Computed values

InMnF3 [Ama2], (100) facet, 8.1-Å-thick slab
functional: optB88-vdW
remark: not the ground state
calculated electronic band gap: 2.11 eV

AuCoF6 [P-1]
functional: r²SCAN+rVV10
V/N: 13.0 Å3/atom

MgY8S4 [C2/m], neutral C at an interstitial site, 26-atom supercell, referenced to the pure elements
functional: PET-MAD-S 1.6 (machine-learned potential)
E_form: -1.12 eV

Ti3Ir2NiGaSi2 [Amm2]
functional: optB86b-vdW
near-Fermi-level density of states (DOS, window half-width ≈ 0.4 eV): 0.634 states/eV per atom

CdZn4Se2Te3 [Cm]
functional: GGA-PBEsol
remark: without LO-TO splitting
highest phonon wavenumber at q = 0 (without LO–TO splitting): 215 1/cm

Hf2ZnN [R-3m], (11-20) facet, 4.8-Å-thick slab
functional: GGA-PBEsol
work function: 3.71 eV

CV2 [P-3m1], vanadium-site Fe, substituted fraction x = 1/18
functional: r²SCAN+rVV10
substitutional energy: 1.77 eV

TiPd7Cu4 [P-3m1]
functional: MACE-MPA-0 (machine-learned potential)
ΔH_f: -0.24 eV per atom

Ni2B [I4/mcm], Ni-site Hf, substituted fraction x = 1/16
functional: HSE
near-Fermi-level density of states (DOS, window half-width ≈ 0.4 eV): 0.293 states/eV per atom

MgYSc4Se8 [R3m], neutral Mg-on-Se antisite (next to 1 Mg and 3 Sc), 28-atom supercell
functional: mBEEF
near-Fermi-level density of states (DOS, window half-width ≈ 0.4 eV): 0.617 states/eV per atom

Sc5Al3N8 [P4mm], neutral Sc vacancy defect (site 1 of 4), 32-atom supercell
functional: optB88-vdW
remark: doubtful
net spin magnetic moment per cell: 0.924 μB
largest on-site spin moment: 0.108 μB

NiAu4Zn3 [P4/mmm]
functional: PET-OMat-S (machine-learned potential)
lowest zone-center optical phonon frequency (negative if imaginary): 40.28 1/cm

W2IrRh [P4/mmm]
functional: PET-OMat-S (machine-learned potential)
lowest zone-center optical phonon frequency (negative if imaginary): 108.6 1/cm

TiAg4 [I4/m], (100) facet, 6.4-Å-thick slab
functional: GGA-PBEsol
work function: 4.51 eV

Mg4YAg [Pmma]
functional: r²SCAN-L
calculated electronic band gap: 0.00 eV

LaSnSe [P4/nmm], (100) facet, 16.7-Å-thick slab
functional: HSE12
remark: doubtful: it includes the strain energy of another functional's geometry
γ_surf: 0.87 J/m²

Pt2Ag [P-3m1], (10-10) surface, 11.9 Å film
functional: MACE-MPA-0 (machine-learned potential)
γ_surf: 1.51 J/m²

Sc5IrIn4 [P4/mmm], (110) facet, 8.9-Å-thick slab
functional: GGA-PBEsol
electron spin polarization in an energy window around E_F: 1.97 %

SrMgAg2Ga2, (10-10) film, about 12 Å thick, with Zn for the outermost Ag
functional: GGA-PBEsol
calculated electronic band gap: 0.00 eV

Mn2TiSe4 [Cm], (010) facet, 8.7-Å-thick slab
functional: HISS
remark: doubtful: it includes the strain energy of another functional's geometry
γ_surf: 0.36 J/m²

Zr2BiO2 [I4/mmm], (101) facet, 7.1-Å-thick slab
functional: GGA-PBEsol
near-Fermi-level density of states (DOS, window half-width ≈ 0.2 eV): 0.180 states/eV per atom

FeCoNi3 [Cmcm], (001) facet, 5.2-Å-thick slab
functional: GGA-PBEsol
near-Fermi-level density of states (DOS, window half-width ≈ 0.2 eV): 1.170 states/eV per atom
electron spin polarization in an energy window around E_F: -70.32 %
largest on-site spin moment: 3.047 μB

Pt2SSe2Te [P2_1], atomically thin sheet, layer count 3
functional: r²SCAN+rVV10
remark: doubtful
electron affinity: 4.99 eV

Zn3SSe2 [P31m], Zn-site Fe (next to 4 Se), substituted fraction x = 1/18
functional: r²SCAN
unit cell dimension a: 6.817 Å
lattice parameter c: 6.466 Å
⟨d⟩ from the doped site to its 4 NNs: 2.435 Å
atomic volume change ΔΩ/Ω_0: 0.062 %